Compound & Symmetry & Functional & Result \\
\hline
In3ZrSc6 & P2_1/m, no. 11 & r²SCAN & Bader partial charge averaged over Sc sites 1.12 e; Bader partial charge averaged over Zr sites -1.23 e; Bader partial charge averaged over In sites -1.82 e \\
Ga4Pt6Y & P-6m2, no. 187 & r²SCAN & Bader partial charge averaged over Y sites 1.87 e; Bader partial charge averaged over Pt sites -0.78 e; Bader partial charge averaged over Ga sites 0.71 e \\
Cs2SrV2O7 & C2/c & r²SCAN & Bader partial charge averaged over Cs sites 0.88 e; Bader partial charge averaged over Sr sites 1.68 e; Bader partial charge averaged over V sites 2.23 e; Bader partial charge averaged over O sites -1.13 e \\
CrIn2RbF6 & Pnnm, no. 58 & r²SCAN+U & Bader partial charge averaged over Rb sites 0.88 e; Bader partial charge averaged over In sites 0.89 e; Bader partial charge averaged over Cr sites 2.06 e; Bader partial charge averaged over F sites -0.79 e \\
In2CuSr8 & C2/m, no. 12 & r²SCAN & Bader partial charge averaged over Sr sites 1.05 e; Bader partial charge averaged over Cu sites -2.74 e; Bader partial charge averaged over In sites -2.84 e \\
AlIr3Y2 & R-3m, no. 166 & r²SCAN & Bader partial charge averaged over Y sites 1.67 e; Bader partial charge averaged over Ir sites -1.75 e; Bader partial charge averaged over Al sites 1.92 e \\
Pb2LiKBr6 & R3, no. 146 & r²SCAN+rVV10 & Bader partial charge averaged over K sites 0.84 e; Bader partial charge averaged over Li sites 0.92 e; Bader partial charge averaged over Pb sites 1.21 e; Bader partial charge averaged over Br sites -0.70 e \\
Fe2YSi2 & I4/mmm, no. 139 & r²SCAN & Bader partial charge averaged over Y sites 1.68 e; Bader partial charge averaged over Fe sites 0.04 e; Bader partial charge averaged over Si sites -0.88 e \\
C4H5AgN4S2 & P-1, no. 2 & r²SCAN+rVV10 & Bader partial charge averaged over Ag sites 0.50 e; Bader partial charge averaged over C sites 0.69 e; Bader partial charge averaged over N sites -1.09 e; Bader partial charge averaged over H sites 0.18 e; Bader partial charge averaged over S sites 0.10 e \\
RhNiSrP2 & I-4m2, no. 119 & r²SCAN & Bader partial charge averaged over Sr sites 1.44 e; Bader partial charge averaged over Ni sites 0.14 e; Bader partial charge averaged over Rh sites -0.30 e; Bader partial charge averaged over P sites -0.64 e \\
InLaSr2O & P4/mmm, no. 123 & r²SCAN+rVV10 & Bader partial charge averaged over Sr sites 1.27 e; Bader partial charge averaged over La sites 1.28 e; Bader partial charge averaged over In sites -2.30 e; Bader partial charge averaged over O sites -1.51 e \\
CaCu2 & Imma & r²SCAN & Bader partial charge averaged over Ca sites 1.34 e; Bader partial charge averaged over Cu sites -0.67 e \\
UEu2SrO6 & P2_1/c, no. 14 & r²SCAN & Bader partial charge averaged over Sr sites 1.60 e; Bader partial charge averaged over Eu sites 1.83 e; Bader partial charge averaged over U sites 2.75 e; Bader partial charge averaged over O sites -1.34 e \\
Zn3RuSc6 & P2_1/m, no. 11 & r²SCAN & Bader partial charge averaged over Sc sites 1.34 e; Bader partial charge averaged over Ru sites -2.81 e; Bader partial charge averaged over Zn sites -1.73 e \\
Ni2CoY2 & Immm, no. 71 & r²SCAN & Bader partial charge averaged over Y sites 1.50 e; Bader partial charge averaged over Co sites -0.70 e; Bader partial charge averaged over Ni sites -1.15 e \\
Fe12Hf2P7 & P-6, no. 174 & r²SCAN & Bader partial charge averaged over Hf sites 1.83 e; Bader partial charge averaged over Fe sites 0.24 e; Bader partial charge averaged over P sites -0.93 e \\